First-principles data

formula  space group  case  functional  remark  result
BiF8Tl  P2_1  -  r2SCAN+rVV10  -  formation energy -2.0 eV/atom
Ba2SrSb2  Pnma  -  DFT (r2SCAN)  -  formation energy -1.2 eV/atom
tin in Al18Ga28In2N48  -  -  HSE (32% exact exchange)  -  energy over the unstrained binaries 29 meV per cation
Sr2PdAu  Fm-3m  (331) surface  DFT (r2SCAN)  -  work function 2.5 eV
GaSe doped to 10^16 cm⁻³ with zinc and grown at 450 °C with the anion chemical potential a fraction 0.9 of the way from the anion-poor to the anion-rich limit  -  -  HSE06 defect energies in mass-action equilibrium  -  log10 of the holes per cm³ 15.10
Bi2CsF7  Pmmn  -  DFT (r2SCAN)  -  hole self-trapping energy 0.71 eV; depth of the self-trapped hole's level 2.10 eV; hole hopping barrier 0.24 eV
Cu2P2Sc  P-3m1  -  DFT (r2SCAN)  -  magnetic moment 0.0 μB/atom
niobium-doped WS2 with a dopant concentration of 10^20.7 cm⁻³, grown at 1100 °C with anion share 0.35 and a hydrogen partial pressure of 10^0 bar  -  -  VASP (PBEsol)  hydrogen from H2 or its compound with the anion, whichever gives it the lower chemical potential; in holes, at the solubility limit  log10 of the doping limit per cm³ 20.68